1. cubic Ag2 Se1 [No. 214]: r2SCAN bulk modulus 57 GPa
2. orthorhombic Ba2 Bi2 Zn1 [No. 72]: r2SCAN+rVV10 bulk modulus 33 GPa
3. orthorhombic ordered Mg0.5Zn0.5Sb2 (110) surface [No. 22]: r2SCAN surface energy 0.44 J/m²
4. Wadsley–Roth Nb12WO33: HSE06 energy of formation -2.70 eV per atom
5. orthorhombic C4 Hf3 Mo1 [No. 65]: r2SCAN calculated band gap 0.00 eV
6. orthorhombic B2 O7 Si2 [No. 31]: HSE06 calculated band gap 8.20 eV
7. rhombohedral Ag1 Bi2 S5 Sn1 Tl1 [No. 160]: r2SCAN net moment 0.00 μB per atom
8. monoclinic F6 Na2 O1 W1 [No. 8]: r2SCAN+U+rVV10 net moment 0.00 μB per atom